At the RPBE level, an ordered alloy with Al on 1 of 8 Ga sites in gallium(III) arsenide in F-43m, no. 216 (neutral Ga7AlAs8 supercell, space group F-43m, (111)[11-2] shear, all other stress components relaxed) shows a shear force per unit deformed area at 1.4% shear strain of 0.45 GPa, a shear force per unit deformed area at 3.5% shear strain of 1.09 GPa, a shear force per unit deformed area at 7% shear strain of 2.06 GPa, a shear force per unit deformed area at 10.5% shear strain of 2.89 GPa, a shear force per unit deformed area at 14% shear strain of 3.60 GPa and a shear force per unit deformed area at 17.5% shear strain of 4.18 GPa. At the optB88-vdW level, tungsten diselenide in P63/mmc, no. 194 (2H, relaxed (pure) shear in the (0001)[2-1-10] system) shows a shear force per unit deformed area at 8.8% shear strain of 0.47 GPa and a shear force per unit deformed area at 10.5% shear strain of 0.39 GPa. At the PBEsol level, an ordered alloy with Ti on 1 of 16 Si sites in silicon in Fd-3m, no. 227 (neutral Si15Ti supercell, space group F-43m, (111)[11-2] shear, all other stress components relaxed) (remark: the structure may change to another form before the highest stress) shows a shear force per unit deformed area at 15.8% shear strain of 3.94 GPa. According to PBEsol, TaAl3 in I4/mmm (D022 structure, in shear on (001) along [010], other stresses relaxed) (remark: past the first instability in r2SCAN) has a shear force per unit deformed area at 24.5% shear strain of 17.3 GPa, a shear force per unit deformed area at 28% shear strain of 17.8 GPa and a shear force per unit deformed area at 31.5% shear strain of 17.4 GPa. According to RPBE, zirconium mononitride in Fm-3m, no. 225 (pure shear stress on the (111) plane in the [-1-12] direction) has a shear force per unit deformed area at 1.4% shear strain of 2.15 GPa, a shear force per unit deformed area at 3.5% shear strain of 5.31 GPa, a shear force per unit deformed area at 7% shear strain of 10.6 GPa, a shear force per unit deformed area at 10.5% shear strain of 15.4 GPa, a shear force per unit deformed area at 14% shear strain of 19.2 GPa and a shear force per unit deformed area at 17.5% shear strain of 21.8 GPa. According to r2SCAN, Co in P63/mmc (in shear on (0001) along [2-1-10], other stresses relaxed) (remark: past the first instability in PBEsol) has a shear force per unit deformed area at 11.4% shear strain of 6.09 GPa, a shear force per unit deformed area at 12.2% shear strain of 5.78 GPa and a shear force per unit deformed area at 14% shear strain of 5.07 GPa. According to RPBE, an ordered alloy with B on 1 of 8 In sites in indium(III) phosphide in F-43m, no. 216 (neutral In7BP8 supercell, space group F-43m, (111)[11-2] shear, all other stress components relaxed) has a shear force per unit deformed area at 21% shear strain of 3.58 GPa, a shear force per unit deformed area at 24.5% shear strain of 3.81 GPa and a shear force per unit deformed area at 26.2% shear strain of 3.86 GPa. According to RPBE, boron arsenide in F-43m, no. 216 (pure shear stress on the (111) plane in the [1-10] direction) has a shear force per unit deformed area at 21% shear strain of 18.0 GPa, a shear force per unit deformed area at 24.5% shear strain of 19.3 GPa, a shear force per unit deformed area at 28% shear strain of 20.0 GPa, a shear force per unit deformed area at 29.8% shear strain of 20.0 GPa, a shear force per unit deformed area at 31.5% shear strain of 20.0 GPa and a shear force per unit deformed area at 35% shear strain of 19.4 GPa. According to PBEsol, silicon carbide in F-43m, no. 216 (pure shear stress on the (001) plane in the [100] direction) (remark: past the peak, where the crystal may have given way) has a shear force per unit deformed area at 36.8% shear strain of 24.8 GPa. According to r2SCAN, Si3N4 in P31c (α-Si3N4-type structure, in shear on (0001) along [11-20], other stresses relaxed) (remark: the indices depend on the axes' setting, which may be turned 180° about c from the usual one) has a shear force per unit deformed area at 21% shear strain of 28.8 GPa, a shear force per unit deformed area at 24.5% shear strain of 33.7 GPa, a shear force per unit deformed area at 28% shear strain of 38.7 GPa, a shear force per unit deformed area at 31.5% shear strain of 43.4 GPa, a shear force per unit deformed area at 35% shear strain of 46.6 GPa and a shear force per unit deformed area at 36.8% shear strain of 46.2 GPa. According to r2SCAN, tantalum monocarbide in Fm-3m, no. 225 (pure shear stress on the (001) plane in the [110] direction) has a shear force per unit deformed area at 1.4% shear strain of 2.68 GPa, a shear force per unit deformed area at 3.5% shear strain of 6.76 GPa, a shear force per unit deformed area at 7% shear strain of 13.5 GPa, a shear force per unit deformed area at 10.5% shear strain of 19.7 GPa, a shear force per unit deformed area at 14% shear strain of 25.6 GPa and a shear force per unit deformed area at 17.5% shear strain of 30.9 GPa. At the RPBE level, Pd2Si in P-62m (Fe2P-type structure, in shear on (11-20) along [0001], other stresses relaxed) shows a shear force per unit deformed area at 1.4% shear strain of 1.26 GPa, a shear force per unit deformed area at 3.5% shear strain of 3.12 GPa, a shear force per unit deformed area at 7% shear strain of 6.07 GPa, a shear force per unit deformed area at 8.8% shear strain of 7.32 GPa, a shear force per unit deformed area at 10.5% shear strain of 8.43 GPa and a shear force per unit deformed area at 14% shear strain of 10.2 GPa. At the RPBE level, Al3Sc in Pm-3m (L12 structure, in shear on (111) along [-1-12], other stresses relaxed) (remark: past the first instability in r2SCAN) shows a shear force per unit deformed area at 21% shear strain of 9.26 GPa, a shear force per unit deformed area at 24.5% shear strain of 9.98 GPa, a shear force per unit deformed area at 28% shear strain of 10.4 GPa, a shear force per unit deformed area at 31.5% shear strain of 10.6 GPa, a shear force per unit deformed area at 33.2% shear strain of 10.4 GPa and a shear force per unit deformed area at 35% shear strain of 10.1 GPa. According to PBEsol, W5Si3 in I4/mcm (W5Si3-type structure, in shear on (010) along [001], other stresses relaxed) has a shear force per unit deformed area at 1.4% shear strain of 1.54 GPa, a shear force per unit deformed area at 3.5% shear strain of 3.86 GPa, a shear force per unit deformed area at 7% shear strain of 7.65 GPa, a shear force per unit deformed area at 10.5% shear strain of 11.1 GPa, a shear force per unit deformed area at 14% shear strain of 14.1 GPa and a shear force per unit deformed area at 17.5% shear strain of 16.3 GPa. According to RPBE, zinc(II) oxide in P63mc, no. 186 (wurtzite-type, shear along [1-100] on (0001) superimposed on a constant 4 GPa hydrostatic pressure, other stresses relaxed, stress and strain excluding the hydrostatic preload) has a shear force per unit deformed area at 36.8% shear strain of 7.28 GPa and a shear force per unit deformed area at 38.5% shear strain of 6.43 GPa. At the PBEsol level, hafnium monocarbide in Fm-3m, no. 225 (pure shear stress on the (111) plane in the [11-2] direction) (remark: past the first instability in r2SCAN) shows a shear force per unit deformed area at 21% shear strain of 40.4 GPa, a shear force per unit deformed area at 24.5% shear strain of 45.1 GPa, a shear force per unit deformed area at 28% shear strain of 49.3 GPa, a shear force per unit deformed area at 31.5% shear strain of 52.4 GPa, a shear force per unit deformed area at 35% shear strain of 54.8 GPa and a shear force per unit deformed area at 38.5% shear strain of 55.8 GPa. According to RPBE, RuSi in Pm-3m (in shear on (001) along [100], other stresses relaxed) (remark: past the first instability in r2SCAN) has a shear force per unit deformed area at 14% shear strain of 12.2 GPa, a shear force per unit deformed area at 17.5% shear strain of 15.4 GPa, a shear force per unit deformed area at 21% shear strain of 18.0 GPa, a shear force per unit deformed area at 24.5% shear strain of 20.1 GPa, a shear force per unit deformed area at 28% shear strain of 21.6 GPa and a shear force per unit deformed area at 31.5% shear strain of 22.0 GPa. At the RPBE level, SnO2 in P42/mnm (rutile-type structure, in shear on (110) along [001], other stresses relaxed) shows a shear force per unit deformed area at 21% shear strain of 14.5 GPa, a shear force per unit deformed area at 24.5% shear strain of 15.6 GPa, a shear force per unit deformed area at 28% shear strain of 16.0 GPa, a shear force per unit deformed area at 29.8% shear strain of 15.8 GPa and a shear force per unit deformed area at 31.5% shear strain of 15.1 GPa. According to r2SCAN, zirconium trialuminide in I4/mmm, no. 139 (DO₂₃, (001) plane sheared in [110], with full relaxation of the other stresses) has a shear force per unit deformed area at 19.2% shear strain of 13.6 GPa, a shear force per unit deformed area at 21% shear strain of 13.4 GPa and a shear force per unit deformed area at 24.5% shear strain of 11.9 GPa. According to RPBE, Mo3Si in Pm-3n (Cr3Si-type structure, in shear on (001) along [010], other stresses relaxed) has a shear force per unit deformed area at 21% shear strain of 18.3 GPa, a shear force per unit deformed area at 24.5% shear strain of 19.6 GPa and a shear force per unit deformed area at 28% shear strain of 20.6 GPa. At the PBEsol level, CoSn in P6/mmm, no. 191 (CoSn-type, (0001)[-12-10] shear, other stress components relaxed) shows a shear force per unit deformed area at 21% shear strain of 11.7 GPa, a shear force per unit deformed area at 24.5% shear strain of 12.2 GPa, a shear force per unit deformed area at 28% shear strain of 12.2 GPa, a shear force per unit deformed area at 31.5% shear strain of 12.1 GPa and a shear force per unit deformed area at 35% shear strain of 11.7 GPa. At the RPBE level, vanadium trialuminide in I4/mmm, no. 139 (D0₂₂, (001)[110] shear, other stress components relaxed) (remark: past the first instability in r2SCAN) shows a shear force per unit deformed area at 21% shear strain of 15.1 GPa, a shear force per unit deformed area at 24.5% shear strain of 15.1 GPa, a shear force per unit deformed area at 28% shear strain of 14.9 GPa and a shear force per unit deformed area at 31.5% shear strain of 14.7 GPa. According to PBEsol, niobium disilicide in P6222, no. 180 (C40 structure, (11-20)[0001] shear, all other stress components relaxed) has a shear force per unit deformed area at 1.4% shear strain of 1.93 GPa, a shear force per unit deformed area at 3.5% shear strain of 4.82 GPa, a shear force per unit deformed area at 7% shear strain of 9.53 GPa, a shear force per unit deformed area at 10.5% shear strain of 14.0 GPa, a shear force per unit deformed area at 14% shear strain of 17.9 GPa and a shear force per unit deformed area at 17.5% shear strain of 21.0 GPa. According to PBEsol, diplatinum silicide in I4/mmm, no. 139 (pure shear stress on the (010) plane in the [100] direction) has a shear force per unit deformed area at 1.4% shear strain of 2.37 GPa, a shear force per unit deformed area at 2.4% shear strain of 4.15 GPa, a shear force per unit deformed area at 3% shear strain of 5.05 GPa, a shear force per unit deformed area at 3.5% shear strain of 5.90 GPa and a shear force per unit deformed area at 3.9% shear strain of 6.49 GPa. At the r2SCAN level, gallium antimonide in F-43m, no. 216 (pure shear stress on the (001) plane in the [110] direction) shows a shear force per unit deformed area at 21% shear strain of 7.18 GPa, a shear force per unit deformed area at 24.5% shear strain of 7.71 GPa, a shear force per unit deformed area at 28% shear strain of 8.02 GPa, a shear force per unit deformed area at 31.5% shear strain of 7.89 GPa and a shear force per unit deformed area at 35% shear strain of 7.13 GPa. According to RPBE, cobalt aluminide in Pm-3m, no. 221 (pure shear stress on the (123) plane in the [-1-11] direction) has a shear force per unit deformed area at 21% shear strain of 9.80 GPa, a shear force per unit deformed area at 24.5% shear strain of 10.2 GPa, a shear force per unit deformed area at 28% shear strain of 10.8 GPa, a shear force per unit deformed area at 31.5% shear strain of 11.2 GPa, a shear force per unit deformed area at 35% shear strain of 11.3 GPa and a shear force per unit deformed area at 38.5% shear strain of 11.2 GPa. According to RPBE, titanium disilicide in Cmcm, no. 63 (C49 structure with a < c < b, shear stress on (010) along [100] only, all other components zero) (remark: past the first instability in r2SCAN) has a shear force per unit deformed area at 21% shear strain of 14.8 GPa, a shear force per unit deformed area at 22.8% shear strain of 14.8 GPa, a shear force per unit deformed area at 23.6% shear strain of 14.7 GPa and a shear force per unit deformed area at 24.5% shear strain of 12.7 GPa.